Calculated properties

compound  system  theory  remark  base-10 logarithm of the per-site rate (s⁻¹, per free site) of barrier crossing from the gas at 1 Torr and 600 °C  base-10 logarithm of the per-site rate (s⁻¹, per free site) of barrier crossing from the gas at 1 Torr and 800 °C  base-10 logarithm of the per-site rate (s⁻¹, per free site) of barrier crossing from the gas at 1 Torr and 1000 °C  log10 of the surface reaction rate constant in s⁻¹, starting from the adsorbed state, at 400 °C  log10 of the surface reaction rate constant in s⁻¹, starting from the adsorbed state, at 600 °C  log10 of the surface reaction rate constant in s⁻¹, starting from the adsorbed state, at 800 °C
bare Si(001)-(2×1) surface, biaxial strain −3.0%  reaction AsH3(g) → AsH2* + H* (dissociative adsorption) at the two atoms of one dimer (bare Si and bare Si), 2.22 nm² supercell  transition-state theory on r2SCAN+rVV10  this method missed its lab check on barriers  4.4  4.1  3.9  8.4  9.4  10.0